Computed values

NiCl2/δ-Ni2Si(100) (Ni-terminated, axes b < a < c) by r2SCAN+rVV10//rev-vdW-DF2 (remark: the same calculation in rev-vdW-DF2 missed its lab check on binding energies) → harmonic free energy of adsorption at 10 Pa (200 °C) -2.39 eV, harmonic free energy of adsorption at 10 Pa (300 °C) -2.12 eV, harmonic free energy of adsorption at 10 Pa (400 °C) -1.86 eV
amorphous oxide with a metal composition of In:Ga:Zn = 1:1:4, Ga atom (bonded to 4 O; 3.89 Å from the defect) at an O vacancy (charge 0; the missing O was bonded to 1 In, 1 Ga and 1 Zn; nearest metals In at 1.9 Å, Zn at 2.0 Å, Ga at 2.0 Å, Zn at 3.2 Å and Zn at 3.3 Å) by r²SCAN (remark: not checked against measurements; a learned potential made the glass; it may ionize in a larger cell; with the core hole its sign may differ) → initial-state Ga 1s binding-energy shift (relative to its element's mean in the defect-free film) -0.12 eV, initial-state Ga 1s binding-energy shift (relative to the same atom without the defect) -0.03 eV
OCH3 adsorbed on hydroxylated α-cristobalite SiO2(101) with 4.9 single Si–OH groups per nm², molecularly adsorbed at 0.61 per nm² by r2SCAN+rVV10 (remark: this method missed its lab check) → adsorption energy (negative if bound) -0.54 eV
amorphous Al2O3 with 7.2 OH per nm², reaction O-H* + SiMe2(nBu)(NMe2) → O-SiMe2(nBu)* + HNMe2 (SiMe2(nBu)(NMe2) = butyl(dimethylamino)dimethylsilane), 2.22 nm² cell by optB88-vdW//r2SCAN+rVV10 (remark: not checked against measurements; one patch of a glass that a learned potential made; the slab has a lower form) → reaction energy (from the separated reactants to the adsorbed products) -1.78 eV, reaction energy (from the separated reactants to the separated products) -1.29 eV, desorption energy of the gaseous product 0.49 eV
m-ZrO2, nearest-neighbor F(i)–H(i) pair, lowest formation energy configuration for each q by DD-r2SCAN (remark: not checked against measurements) → lowest principal value of the elastic dipole (positive if it expands the crystal) (charge 0) -0.3 eV, middle principal value of the elastic dipole (positive if it expands the crystal) (charge 0) 6.9 eV, highest principal value of the elastic dipole (positive if it expands the crystal) (charge 0) 9.6 eV
gas-phase dissociative ionization e⁻ + Ti(NCO)(OMe)3 → Ti(OMe)3 + NCO⁺ + 2 e⁻ by B2GP-PLYP-D3(BJ)//ωB97X-D3(BJ) (remark: not checked against measurements) → thermochemical threshold energy at 0 K 16.33 eV
tantalum silicide TaSi2 (P6_222, No. 180), vacancy-assisted Na migration, Si-site substitutional–vacancy pair, vacancy also on the Si site by PBEsol on r2SCAN geometries (remark: the same calculation in r2SCAN missed its lab check) → activation energy of diffusion at a fixed vacancy concentration 0.90 eV
a-SiO2/a-InGaZnO4 stack, interstitial H (charge +1; 6.0 Å into the amorphous InGaZnO4 from the interface; nearest its centre are H at 0.0 Å, O at 1.0 Å and O at 1.9 Å) in a stack by PBEsol on HSE06 geometries (remark: atoms' shifts narrowly missed their lab check; one small model of the interface) → initial-state Ga 2p binding-energy shift caused by the defect (one atom 2.8 Å from the defect's centre) 0.32 eV, initial-state O 1s binding-energy shift caused by the defect (one atom 2.8 Å from the defect's centre, the lower in value of 2 sorts there) 0.15 eV, initial-state O 1s binding-energy shift caused by the defect (one atom 2.8 Å from the defect's centre, the higher in value of 2 sorts there) 0.46 eV, initial-state Ga 2p binding-energy shift caused by the defect (one atom 2.9 Å from the defect's centre) 0.28 eV, initial-state In 3d binding-energy shift caused by the defect (one atom 3.0 Å from the defect's centre) 0.46 eV, initial-state O 1s binding-energy shift caused by the defect (one atom 3.0 Å from the defect's centre) 0.16 eV
amorphous oxide with a metal composition of In:Ga:Zn = 1:2:1, O atom (neighbours Ga at 1.83 Å (which has 4 O), Ga at 1.89 Å (4 O), Zn at 1.92 Å (4 O); 2.41 Å from the defect) at an O vacancy (charge 0; the missing O was bonded to 3 Ga; nearest metals Ga at 1.5 Å, Ga at 1.7 Å, Ga at 2.6 Å, Ga at 3.4 Å and Zn at 3.4 Å) by r²SCAN (remark: such values missed their lab check; a learned potential made the glass) → quadrupole coupling C_Q of ¹⁷O 4.94 MHz, field-gradient asymmetry η 0.52
Sc-doped layered hexagonal GaN (4.17% of cation sites, layers held flat), fully relaxed, single Ga46Sc2N48 SQS by HSE06 on r2SCAN+rVV10 geometries (remark: not checked against measurements) → energy relative to the wurtzite phase 452.2 meV per formula unit
Cu (Fm-3m), interstitial Cl, most stable site, Cl next to 6 Cu, Cl taken from Cl2 gas by r2SCAN+rVV10 on rescaled r2SCAN geometries (remark: not checked against measurements; the small cell strains the interstitial, raising its energy) → solution energy (without zero-point energy) 4.12 eV, solution energy (with zero-point energy from r2SCAN) 4.15 eV
low-density a-InGaZnO4 model with ρ = 5.53 g·cm⁻³, O atom (bonded to 2 In and 1 Ga; 3.37 Å from the defect) at interstitial H (charge +1; as a hydroxyl; nearest metals Zn at 2.4 Å, Ga at 2.6 Å, Ga at 2.6 Å, In at 3.1 Å and Zn at 3.2 Å) by LAK on r2SCAN geometries (remark: such values missed their lab check; a learned potential made the glass) → quadrupole coupling C_Q of ¹⁷O 4.83 MHz